Simulation summary

| Compound | System | Theory | Remark | Result |
|---|---|---|---|---|
| thermal ALD of CuAl2 on Al/Cu-terminated θ-CuAl2(101) from [Cu(Me-amd)]2, then Al(C2H5)3 | doses: 10 Pa for 2 s then 100 Pa for 10 s, with 5 s purges, Me-amd: N,N'-dimethylacetamidinate | a mean-field microkinetic model on rev-vdW-DF2 (worse than guessing on published processes) | this model missed its lab check; growth from the precursor alone may be false; the precursor already loosens a ligand as it lands; the model has no sink for the precursor's carbon, so any that stays limits growth; saturation is unsure, as dense layers rebuild the surface; unlimited, CVD-like growth from an endless supply of gas, off the film's composition, with solid C favoured; the amount may depend on the film's assumed reach; the co-reactant alone keeps depositing its own metal | net Al GPC at 400 °C 3000 atoms/nm²; net Cu GPC at 400 °C 40 atoms/nm² |
| thermal AB-cycle ALD of NiAl (A = NiCl₂, B = AlH(CH₃)₂) on Al-terminated NiAl(100) | doses: 10 Pa for 2 s then 100 Pa for 10 s, with 5 s purges | a mean-field microkinetic model on r2SCAN+rVV10//rev-vdW-DF2 (worse than guessing on published processes) | this model missed its lab check; growth may be false or begin too cold, as the functionals may put it too far downhill; growth from the precursor alone may be false; saturation is unsure, as dense layers rebuild the surface; the cycles deposit an excess of the co-reactant's metal, off the film's composition, with solid Al4C3 favoured; the amount may depend on the film's assumed reach; the co-reactant alone keeps depositing its own metal | net Al GPC at 300 °C 140000 atoms/nm²; net Ni GPC at 300 °C 25 atoms/nm² |